First-principles data

| crystal | space group | system | functional | result |
|---|---|---|---|---|
| Si3N4 | - | (0001) film, about 7 Å thick, with As for the outermost N | LDA | ⟨d_NN⟩ 1.781 Å; geometric thickness (center to center of the outermost atoms) 8.214 Å; substituent–host nearest-neighbor distance in the film 2.795 Å |
| (112̄0) ScZnAlO₄ surface | R3m | 8.0 Å thin film | LDA | ⟨d_NN⟩ 1.875 Å; film thickness measured between the outermost atomic centers 6.599 Å; shortest interatomic distance d_min 1.768 Å |